Crystal  Space group  System  Method  Remark  Density of electronic states g(E) within roughly 0.2 eV on either side of the Fermi level [states/eV per atom]
Sn2Cu2Mg2Sr  R-3m  -  r2SCAN+rVV10  -  0.218
Pt5Mo  Cmmm  -  DFT (PBEsol)  -  1.086
ScPd2AgGa2  P-3m1  -  HISS  -  0.311
Cu3Sr  -  (11-20) film, around 10 angstroms thick, outermost copper swapped out for silver  DFT (r2SCAN)  doubtful  0.418